First-principles data

[PBE0@PBE] Rb₂CO₃(101̄1) in P6₃/mcm, No. 193, film thickness 4.1 Å: VBM depth below vacuum = 5.3 eV
[PBEsol] SiO₂, thin film exposing the (0001) face, thickness ≈ 7 Å, S substituted for the outermost O: VBM depth below vacuum = 7.1 eV